According to DFT (r2SCAN), Cu3Si (I4/mmm) has an rms displacement of Cu along c at 298 K of 0.083 Å, a √⟨u_⊥c²⟩ of Cu at 298 K of 0.083 Å, an rms displacement of Si along c at 298 K of 0.079 Å and a √⟨u_⊥c²⟩ of Si at 298 K of 0.078 Å.
At the r²SCAN+rVV10 level, ZnSnSb2 (zinc tin antimonide) (I-42d) shows a single-axis rms displacement u_rms (Zn, 0 K) of 0.050 Å, a single-axis rms displacement u_rms (Sn, 0 K) of 0.040 Å and a single-axis rms displacement u_rms (Sb, 0 K) of 0.040 Å.
At the r²SCAN + spin-orbit coupling level, hole transport in BaYAgTeSe2 (Cmcm) shows a thermopower at 600 K for a doping level of 1e+18 cm⁻³ of 544 μV/K, a thermopower at 600 K for a doping level of 1e+19 cm⁻³ of 348 μV/K, a thermopower at 600 K for a doping level of 1e+20 cm⁻³ of 170 μV/K and a thermopower at 600 K for a doping level of 1e+21 cm⁻³ of 54 μV/K.
According to DFT (r2SCAN), Nb6RuIn (Pm-3) has a Drude plasma energy of 3.5 eV, a root mean square electron velocity on the Fermi surface of 0.33 ×10⁶ m/s, a D(EF) including both spins of 0.76 per eV per atom, an EPC constant λ of 0.63, an electron–phonon transport coupling constant λtr of 0.63 and a phonon energy ħω where cumulative λtr(ω) reaches λtr/2 of 17 meV.
At the DFT (r2SCAN) level, MoN2 (P63/mmc) (at 600 K) shows a median mean free path (MFP) of heat-conducting phonons of 65 nm, a median phonon group velocity (heat-carrying modes) of 5.1 km s⁻¹ and a thermal-conductivity-weighted median phonon lifetime of 13 ps.
At the DFT (r2SCAN) level, CaHfN2 (R-3m) shows a dν/dP of the highest-wavenumber mode of 3.7 cm-1/GPa, a −∂ln ν/∂ln V for the topmost phonon mode of 1.06, a lowest Grüneisen parameter among modes from 50 cm-1 upward of 0.84 and a bulk modulus of 181 GPa.
According to DFT (r2SCAN), NaMg(SO4)F·2H2O (P21/m) has a single-axis rms displacement u_rms (Na, 298 K) of 0.145 Å, a single-axis rms displacement u_rms (Mg, 298 K) of 0.093 Å, a single-axis rms displacement u_rms (H, 298 K) of 0.171 Å, a single-axis rms displacement u_rms (S, 298 K) of 0.092 Å, a single-axis rms displacement u_rms (O, 298 K) of 0.123 Å and a single-axis rms displacement u_rms (F, 298 K) of 0.109 Å.
According to DFT (r2SCAN), Y3NS3 (Pnma) (at 300 K) has an a-axis lattice thermal conductivity of 2.5 W m-1 K-1, a lattice contribution to the b-axis thermal conductivity of 5.5 W m-1 K-1 and a LTC along the c-axis of 1.9 W m-1 K-1.
According to DFT (r2SCAN), orthorhombic lead(II) zirconate has an average linear thermal expansivity at T = 300 K of 6.4 ×10⁻⁶ K⁻¹, a mean αL (300–1000 K) of 7.2 ×10⁻⁶ K⁻¹, a coefficient of thermal expansion at 300 K in the full quasiharmonic approximation of 6.8 ×10⁻⁶ K⁻¹, a mean Gruneisen coefficient γ(300 K) of 0.95, an isochoric temperature derivative of pressure at 300 K of 2.3 MPa/K and a relative volume increase due to zero-point motion of 0.41 % of volume.
According to r²SCAN+U and HSE06, Zn2Co3O8 (P6_3mc) has a static dielectric constant κ of 13.
According to DFT (r2SCAN), CaSeO3 (calcium selenite) (Pnma) has a single-axis rms displacement u_rms (Ca, 298 K) of 0.093 Å, a single-axis rms displacement u_rms (Se, 298 K) of 0.086 Å and a single-axis rms displacement u_rms (O, 298 K) of 0.105 Å.
According to r²SCAN+U and HSE06, NaLaCoWO6 (P2_1) has an elastic constant C44 of 65.4 GPa, an elastic constant C55 of 63.0 GPa, an elastic constant C66 of 62.6 GPa, an elastic constant C15 of 4.2 GPa, an elastic constant C25 of -1.2 GPa and an elastic constant C35 of 5.1 GPa.